{"compound": "monoclinic HfZrVTe6", "space_group": "Cm, monoclinic", "system": "AFM stacking of FM (001) layers", "method": "r2SCAN+D3(BJ)", "density of states within about 0.4 eV of the Fermi level [states/eV per atom]": 0.407, "largest spin moment on one atom [μB]": 1.939}
{"compound": "trigonal CSe2", "space_group": "P-3m1, trigonal", "method": "HISS+SOC", "density of states within about 0.4 eV of the Fermi level [states/eV per atom]": 0.462}
{"compound": "hexagonal VW3Se6Te2", "space_group": "P-6m2, hexagonal", "method": "mBEEF", "remark": "doubtful: the average over energy may be far from the value at the Fermi level itself, and can even change the other way", "density of states within about 0.4 eV of the Fermi level [states/eV per atom]": 0.118}
{"compound": "trigonal Sc9Al3N2", "space_group": "P-3m1, trigonal", "method": "PBEsol", "remark": "doubtful: the average over energy may be far from the value at the Fermi level itself, and can even change the other way", "density of states within about 0.4 eV of the Fermi level [states/eV per atom]": 0.753}
{"compound": "hexagonal Nb3GaC2", "space_group": "P63/mmc, hexagonal", "system": "in the unit cell of W3GaC2", "method": "r2SCAN-L", "density of states within about 0.4 eV of the Fermi level [states/eV per atom]": 0.284}
{"compound": "monoclinic AlGa3Sn4Te4", "space_group": "Pm, monoclinic", "method": "LDA", "density of states within about 0.4 eV of the Fermi level [states/eV per atom]": 0.126}
{"compound": "UOsB4", "space_group": "Cmmm", "method": "OFR2", "density of states within about 0.4 eV of the Fermi level [states/eV per atom]": 0.833}
{"compound": "monoclinic Ge5Si5C2", "space_group": "Cm, monoclinic", "system": "+0.8% uniaxial strain parallel to [010]", "method": "PBEsol", "density of states within about 0.4 eV of the Fermi level [states/eV per atom]": 0.176, "energy relative to the unstrained cell [meV/atom]": 0.307, "uniaxial stress, positive in tension [GPa]": 0.858}
{"compound": "trigonal Hf3TaS2Se4Te2", "space_group": "P3m1, trigonal", "method": "rev-vdW-DF2", "density of states within about 0.4 eV of the Fermi level [states/eV per atom]": 0.529}
{"compound": "Cu2VGaO4", "space_group": "P-6m2", "system": "on the lattice of Cu2AlGaO4", "method": "BEEF-vdW", "density of states within about 0.4 eV of the Fermi level [states/eV per atom]": 0.291, "spin polarisation near the Fermi level [%]": 96.78, "largest spin moment on one atom [μB]": 1.782}
{"compound": "monoclinic In5Te6", "space_group": "C2/m, monoclinic", "method": "LDA", "density of states within about 0.4 eV of the Fermi level [states/eV per atom]": 0.296}
{"compound": "trigonal NbMoSi2C4", "space_group": "P3m1, trigonal", "system": "40% unlike-species pairs, P3m1 ordering", "method": "r²SCAN", "density of states within about 0.4 eV of the Fermi level [states/eV per atom]": 0.441}
{"compound": "orthorhombic MnAl6", "space_group": "Cmcm, orthorhombic", "system": "-0.75% uniaxial strain parallel to [001]", "method": "r²SCAN", "density of states within about 0.4 eV of the Fermi level [states/eV per atom]": 0.314, "energy relative to the unstrained cell [meV/atom]": 0.382, "uniaxial stress, positive in tension [GPa]": -1.185}
{"compound": "Nb2Pt3S6Se4", "space_group": "P3m1", "method": "r2SCAN+D3(BJ)", "density of states within about 0.4 eV of the Fermi level [states/eV per atom]": 0.282}
{"compound": "9R-BaRuO3", "system": "+2% equibiaxial strain in (0001)", "method": "PBEsol", "density of states within about 0.4 eV of the Fermi level [states/eV per atom]": 0.611, "energy relative to the unstrained cell [meV/atom]": 6.751, "mean in-plane stress, positive in tension [GPa]": 4.190}
{"compound": "monoclinic Ta2Hf3CrN6", "space_group": "C2/m, monoclinic", "system": "in the unit cell of Ta2W3CrN6", "method": "BEEF-vdW", "density of states within about 0.4 eV of the Fermi level [states/eV per atom]": 0.370}
{"compound": "monoclinic Y5ScSb6", "space_group": "C2/m, monoclinic", "system": "+1.5% equibiaxial strain in (001)", "method": "PBEsol", "density of states within about 0.4 eV of the Fermi level [states/eV per atom]": 0.180, "energy relative to the unstrained cell [meV/atom]": 3.345, "mean in-plane stress, positive in tension [GPa]": 1.297}
{"compound": "orthorhombic Hg4LaZn", "space_group": "Pmma, orthorhombic", "method": "v2-sregTM", "density of states within about 0.4 eV of the Fermi level [states/eV per atom]": 0.417}
{"compound": "orthorhombic Pt3Cu2Al", "space_group": "Cmmm, orthorhombic", "method": "HISS", "density of states within about 0.4 eV of the Fermi level [states/eV per atom]": 0.228}
{"compound": "monoclinic Au2SiTe3", "space_group": "Cm, monoclinic", "method": "PBEsol", "density of states within about 0.4 eV of the Fermi level [states/eV per atom]": 0.397}
{"compound": "gamma-Ti3O5", "space_group": "C2/c", "system": "-3.6% uniaxial strain along [100], other dimensions held", "method": "r²SCAN", "density of states within about 0.4 eV of the Fermi level [states/eV per atom]": 0.593, "energy relative to the unstrained cell [meV/atom]": 12.36, "uniaxial stress, positive in tension [GPa]": -9.970}
{"compound": "Li5MnPt6", "space_group": "Immm", "system": "on the lattice of Mg5MnPt6", "method": "HSE06", "density of states within about 0.4 eV of the Fermi level [states/eV per atom]": 0.289, "spin polarisation near the Fermi level [%]": 1.19, "largest spin moment on one atom [μB]": 4.415}
{"compound": "tetragonal Sr2Cu2BiSb", "space_group": "P-4m2, tetragonal", "system": "in the unit cell of Ca2Cu2BiSb", "method": "r2SCAN+SOC", "density of states within about 0.4 eV of the Fermi level [states/eV per atom]": 0.067}
{"compound": "CaCuAuSn2", "space_group": "P1", "method": "SOGGA", "density of states within about 0.4 eV of the Fermi level [states/eV per atom]": 0.387}
{"compound": "rhombohedral CaPd4O8", "space_group": "R-3m, rhombohedral", "system": "+1.5% equibiaxial strain in (0001)", "method": "r²SCAN", "remark": "doubtful: the average over energy may be far from the value at the Fermi level itself, and can even change the other way", "density of states within about 0.4 eV of the Fermi level [states/eV per atom]": 0.726}
{"compound": "orthorhombic FePtNi14", "space_group": "Amm2, orthorhombic", "system": "-1.5% equibiaxial strain in (100)", "method": "HSE06", "density of states within about 0.4 eV of the Fermi level [states/eV per atom]": 0.271, "spin polarisation near the Fermi level [%]": -18.59, "largest spin moment on one atom [μB]": 3.324}
{"compound": "monoclinic Mn2Ge4SeTe5", "space_group": "C2/m, monoclinic", "method": "PBEsol", "remark": "not the ground state", "density of states within about 0.4 eV of the Fermi level [states/eV per atom]": 0.283, "spin polarisation near the Fermi level [%]": -10.69, "largest spin moment on one atom [μB]": 4.020}
{"compound": "tetragonal Ca3W2N6", "space_group": "I4/mmm, tetragonal", "system": "ε_biax = +2% in the (001) plane, all other strains zero", "method": "PBEsol", "density of states within about 0.4 eV of the Fermi level [states/eV per atom]": 0.094, "energy relative to the unstrained cell [meV/atom]": 12.95, "mean in-plane stress, positive in tension [GPa]": 7.731}
{"compound": "orthorhombic Ba2Mg6Si2Ge", "space_group": "Ima2, orthorhombic", "method": "PBEsol", "density of states within about 0.4 eV of the Fermi level [states/eV per atom]": 0.401, "energy relative to the Amm2 order [meV/atom]": 0.030}
{"compound": "hexagonal ScV2B6", "space_group": "P6/mmm, hexagonal", "system": "50% unlike-species pairs, P6/mmm ordering", "method": "HSEsol", "density of states within about 0.4 eV of the Fermi level [states/eV per atom]": 0.243}
{"compound": "trigonal BaNbP2O8", "space_group": "P-3m1, trigonal", "system": "applied [0001]–[1-100] shear of +1.12%", "method": "rSCAN", "remark": "doubtful: a missing or small moment may come from starting with too little spin, or none", "density of states within about 0.4 eV of the Fermi level [states/eV per atom]": 0.384}
{"compound": "monoclinic Sc4ZrS", "space_group": "C2/c, monoclinic", "system": "under 0.5 GPa", "method": "LDA", "density of states within about 0.4 eV of the Fermi level [states/eV per atom]": 1.093}